Computed values

| Formula | Symmetry | Case | Theory | Remark | Result |
|---|---|---|---|---|---|
| bixbyite In2O3 | Ia-3 | vacancy of In next to interstitial H, charge -2, C1 symmetry, local vibrational mode: the highest of 3, mainly a stretch of O-H | PBEsol at r²SCAN's lattice | rough, as the stretch pulls hard on its neighbours | mode frequency (harmonic) 2949 1/cm |
| α-quartz SiO2 | P3221 | Al on Si's site next to Mg on Si's site, charge -1, C1 symmetry, local vibrational mode: the only one, an asymmetric O-O-Si stretch, in a phonon gap | RPBE at r²SCAN's lattice | its lab check passed, but had no case like this; may lie within the host's longitudinal optical band | mode frequency (harmonic) 867 1/cm |
| adsorbate-free Co(0001) | - | band of the antisymmetric deformation of CH3 bonded to C (2 modes per cell) at the reacting site after the step EtSH → SEt* + H* (EtSH dissociates at a bond to H), cell area 0.8 nm² | rev-vdW-DF2 | such values missed their lab check in r2SCAN+rVV10; the product may have lower forms | intensity-weighted band center in the harmonic approximation 1428 1/cm |
| gaseous IrOBr2⁺ | - | singlet, cation of: dibromooxoiridium | ωB97X-D3(BJ) | - | harmonic frequency ω_1 (of 6 modes, lowest first) 94 1/cm; harmonic frequency ω_2 (of 6 modes, lowest first) 149 1/cm; harmonic frequency ω_3 (of 6 modes, lowest first) 170 1/cm; harmonic frequency ω_4 (of 6 modes, lowest first) 321 1/cm; harmonic frequency ω_5 (of 6 modes, lowest first) 326 1/cm; harmonic frequency ω_6 (of 6 modes, lowest first) 1151 1/cm |
| beta-trisilicon tetranitride | - | C_Si–O_N, charge 0, Cs symmetry, local vibrational mode: the only one, mainly a stretch of N-C | r²SCAN | may lie within the host's longitudinal optical band | mode frequency (harmonic) 1159 1/cm; harmonic vibrational wavenumber after ¹²C → ¹³C isotopic substitution of the defect's C 1135 1/cm; harmonic frequency ω with nitrogen-15 substituted for one nitrogen-14 atom at a distance of 1.44 Å from the defect's carbon 1150 1/cm |
| gaseous InOBr⁻ | - | doublet, anion of: bromooxoindium | ωB97X-D3(BJ) | - | harmonic frequency ω_1 (of 3 modes, lowest first) 88 1/cm; harmonic frequency ω_2 (of 3 modes, lowest first) 170 1/cm; harmonic frequency ω_3 (of 3 modes, lowest first) 517 1/cm |
| diamond cubic elemental silicon | Fd-3m | Au_Si–F_i, charge 0, C1 symmetry, local vibrational mode: the only one found about its light atoms, mainly a stretch of Si-F | RPBE at r²SCAN's lattice | the ground state's spin is unsure; further local modes may be missing | harmonic vibrational frequency (64-site supercell, single k-point) 764 1/cm |
| H-covered 4H-SiC(0001) with bilayer steps | - | band of the C-H stretch of CH bonded to three Si (2 modes per cell) at the reacting site before the step H* + H* → H2(g) (at two neighbouring atoms of a step's edge (C-H and C-H); with very narrow terraces), 2.6 nm² cell | GGA-PBEsol | - | intensity-weighted band center in the harmonic approximation 2947 1/cm |
| alpha-Al2O3 | R-3c | C on Al's site next to interstitial O, charge -1, C1 symmetry, local vibrational mode: the 3rd highest of 3 | HSE06 at r²SCAN's lattice | its lab check passed, but had no case like this | mode frequency (harmonic) 996 1/cm |
| wurtzite gallium mononitride | P63mc | Fe_Ga–H_i, charge +1, C3v symmetry, local vibrational mode: the 2nd highest of 3, a bend or wag of H across its bond to N, 2-fold degenerate | RPBE at r²SCAN's lattice | - | mode frequency (harmonic) 788 1/cm |
| Ge(100)-(2×1) surface made up of H–Ge–Ge–OH dimers with all OH groups on one side of the row | - | band of the rock of CH3 bonded to Si (mixed with the antisymmetric Si-C stretch of CH3 bonded to Si; the 3rd highest in wavenumber of 3 such; 3 modes per cell) at the reacting site after the step O-H* + SiMe3(NMe2) → O-SiMe3* + HNMe2, cell area 1.3 nm² | rev-vdW-DF2 | the product may have lower forms | intensity-weighted band center in the harmonic approximation 670 1/cm |
| gaseous ICl2⁺ | - | singlet, cation of: iodine dichloride | ωB97X-D3(BJ) | - | harmonic frequency ω_1 (of 3 modes, lowest first) 145 1/cm; harmonic frequency ω_2 (of 3 modes, lowest first) 435 1/cm; harmonic frequency ω_3 (of 3 modes, lowest first) 440 1/cm |
| molybdenite (moly disulfide) | P63/mmc | P_S–H_i, 2H polytype, at the measured lattice, charge 0, C3v symmetry, local vibrational mode: the 2nd highest of 2, a bend or wag of H across its bond to P, 2-fold degenerate | GGA-PBEsol | - | mode frequency (harmonic) 562 1/cm |
| hydroxylated (-111)-oriented monoclinic HfO2 surface with 2.3 × 10¹⁴ terminal and 2.3 × 10¹⁴ bridging OH per cm² | - | gain peak (mostly the O-H stretch of hydrogen-bonded OH bonded to two Hf; the 3rd highest in wavenumber of 3 such) in the infrared difference spectrum (after less before, reacting groups only, field normal to the surface, 20 cm-1 line width) of the step (O)2HfCl2* + H2O → (O)2HfCl(OH)* + HCl (earlier: HfCl4 binds at O-H and loses Cl as HCl, then the grafted group loses Cl as HCl to another O-H), cell area 1.3 nm² | r²SCAN+rVV10 | such values missed their lab check in r2SCAN+rVV10; the product may have lower forms | harmonic normal-mode frequency 3115 1/cm |
| gaseous TaI3⁺ | - | doublet, cation of: tantalum triiodide | ωB97X-D3(BJ) | - | harmonic frequency ω_1 (of 6 modes, lowest first) 21 1/cm; harmonic frequency ω_2 (of 6 modes, lowest first) 49 1/cm; harmonic frequency ω_3 (of 6 modes, lowest first) 49 1/cm; harmonic frequency ω_4 (of 6 modes, lowest first) 208 1/cm; harmonic frequency ω_5 (of 6 modes, lowest first) 287 1/cm; harmonic frequency ω_6 (of 6 modes, lowest first) 287 1/cm |
| gaseous CClBr | - | name: bromochloromethylene | ωB97X-D3(BJ) | - | harmonic frequency ω_1 (of 3 modes, lowest first) 276 1/cm; harmonic frequency ω_2 (of 3 modes, lowest first) 658 1/cm; harmonic frequency ω_3 (of 3 modes, lowest first) 806 1/cm |
| β-gallium sesquioxide | C2/m | C_O–Zn_Ga, charge +3, at a 4-fold site of Ga and a 3-fold site of O, C1 symmetry, local vibrational mode: the 2nd highest of 3 | r²SCAN | its lab check passed, but had no case like this | mode frequency (harmonic) 1368 1/cm; harmonic vibrational wavenumber after ¹²C → ¹³C isotopic substitution of the defect's C 1329 1/cm |
| m-zirconium(IV) oxide | - | Ti_Zr–O_i, charge 0, C1 symmetry, local vibrational mode: the only one, mainly a stretch of O-O | r²SCAN | its lab check passed, but had no case like this; the structure may be metastable in r2SCAN | mode frequency (harmonic) 899 1/cm; harmonic frequency ω with the defect oxygen atom labeled as ¹⁸O instead of ¹⁶O 874 1/cm; ω_harm (¹⁶O → ¹⁸O at an O 1.47 Å from the defect O) 874 1/cm |
| AlN(0001), with NH2 on three in four of the top Al atoms and NH3 on the rest | - | band of the N-H stretch of hydrogen-bonded NH2 bonded to Al (3 modes per cell), 1.0 nm² cell | rev-vdW-DF2 | the slab has an unscreened polarization field | intensity-weighted band center in the harmonic approximation 3277 1/cm |
| diamond (carbon) | - | Si_C–H_i, charge -1, C3v symmetry, local vibrational mode: the highest of 2, mainly a stretch of Si-H | PBEsol at r²SCAN's lattice | - | mode frequency (harmonic) 2637 1/cm |
| adsorbate-free Ru(0001) | - | band of the symmetric N-C stretch of CH3 bonded to N (mixed with the rock of CH3 bonded to N; one mode per cell) at the reacting site before the step NMe2* + H* → HNMe2 (earlier: HNMe2 dissociates at a bond to H), cell area 1.0 nm² | GGA-PBEsol | such values missed their lab check in r2SCAN+rVV10 | harmonic normal-mode frequency 928 1/cm |